Calculated properties

Calculations on gaseous Mo(SiHCl2)I3 with PW6B95-D3(BJ)//ωB97X-D3(BJ) (remark: the singlet is spin-contaminated, so the true gap may be twice this) yield an energy of the singlet state with respect to the triplet state of 30.8 kJ/mol. With PW6B95-D3(BJ)//ωB97X-D3(BJ), we obtain for gaseous Mo(HCOO)I3 (remark: the singlet is spin-contaminated, so the true gap may be twice this) an energy of the singlet state with respect to the triplet state of 31.8 kJ/mol.